RuSi2 (space group I4/mmm) by GGA-PBEsol -> DOS within ~0.2 eV of E$_F$ 0.615 states/eV per atom, mean Fermi velocity ⟨v$_F$⟩ 4.894 10⁵ m/s, ΔE vs. fluorite phase -19.30 meV/atom
CoFeLa$_2$Si$_2$ (space group P$\bar{4}$m2), biaxially strained by -0.5% in the (100) plane by DFT-LDA -> DOS within ~0.2 eV of E$_F$ 0.517 states/eV per atom
titanium diselenide, nanosheet, in-plane strain: -0.5%, biaxial by GGA-PBE -> DOS within ~0.2 eV of E$_F$ 0.285 states/eV per atom, ΔE vs. the undeformed cell 0.879 meV/atom, mean normal membrane stress (tension positive) -0.356 N/m
platinum monogermanide (space group F$\bar{4}$3m), lattice fixed to that of SnGe by GGA-PBEsol -> DOS within ~0.2 eV of E$_F$ 0.605 states/eV per atom, mean Fermi velocity ⟨v$_F$⟩ 6.441 10⁵ m/s
FeO$_6$Sb$_2$V (space group R3) by GGA-PBEsol (remark: not the ground state; doubtful) -> DOS within ~0.2 eV of E$_F$ 0.889 states/eV per atom, electron spin polarization in an energy window around E$_F$ 9.99 %, highest spin magnetic moment among all atomic sites 3.532 μB
SrSnTi2Se6 (space group P4/mmm) by GGA-PBE (remark: doubtful) -> DOS within ~0.2 eV of E$_F$ 0.382 states/eV per atom
tellurium (space group Pm$\bar{3}$m) by GGA-PBEsol -> DOS within ~0.2 eV of E$_F$ 0.574 states/eV per atom, mean Fermi velocity ⟨v$_F$⟩ 15.51 10⁵ m/s
BiGa$_3$LiTl$_3$ (space group P4mm), [110]–[001] shear strain: +2.4% by GGA-PBEsol (remark: doubtful) -> DOS within ~0.2 eV of E$_F$ 0.267 states/eV per atom
Ni3Cu3Sn2 (space group Amm2), +1.2% biaxial strain in the (100) plane by GGA-PBE -> DOS within ~0.2 eV of E$_F$ 0.565 states/eV per atom, ΔE vs. the undeformed cell 2.203 meV/atom, average in-plane normal stress (+ tensile, − compressive) 2.261 GPa
B2 NbRu (space group Pm-3m) by GGA-PBE -> DOS within ~0.2 eV of E$_F$ 1.617 states/eV per atom, mean Fermi velocity ⟨v$_F$⟩ 3.283 10⁵ m/s
ZrTiCo2Si4 (space group Pm) by r²SCAN -> DOS within ~0.2 eV of E$_F$ 0.483 states/eV per atom
Bi$_2$GaIn (space group P4/mmm), biaxially strained by +1.5% in the (001) plane by DFT-LDA -> DOS within ~0.2 eV of E$_F$ 0.513 states/eV per atom, mean Fermi velocity ⟨v$_F$⟩ 9.654 10⁵ m/s, ΔE vs. the undeformed cell 2.589 meV/atom, average in-plane normal stress (+ tensile, − compressive) 0.843 GPa
Co2SeS (space group P-6m2) by GGA-PBE -> DOS within ~0.2 eV of E$_F$ 0.928 states/eV per atom, mean Fermi velocity ⟨v$_F$⟩ 2.627 10⁵ m/s
NbPdYZn (space group Pm), lattice fixed to that of YNbNiZn by GGA-PBE -> DOS within ~0.2 eV of E$_F$ 0.946 states/eV per atom, mean Fermi velocity ⟨v$_F$⟩ 1.903 10⁵ m/s
In$_2$NP (space group R$\bar{3}$m) by GGA-PBE -> DOS within ~0.2 eV of E$_F$ 0.284 states/eV per atom
GeMnPd (space group P$\bar{6}$2m) by GGA-PBE -> DOS within ~0.2 eV of E$_F$ 0.308 states/eV per atom, electron spin polarization in an energy window around E$_F$ -35.13 %, highest spin magnetic moment among all atomic sites 3.368 μB